Simulation summary

We ran ωB97X-D3(BJ) on the Ta(OH)F<sub>4</sub> + H<sub>2</sub>O → Ta(OH)<sub>2</sub>F<sub>3</sub> + HF protolysis transition state in the gas phase (on the singlet surface) and found that its bond-breaking Ta···F distance is 2.88 Å, its order of the breaking tantalum-fluorine bond from Mayer analysis is 0.13, its bond-breaking H···O distance is 1.73 Å, its order of the breaking hydrogen-oxygen bond from Mayer analysis is 0.08, its distance between the Ta and O atoms of the bond being made is 1.95 Å and its Mayer bond index for the forming Ta-O bond is 0.99.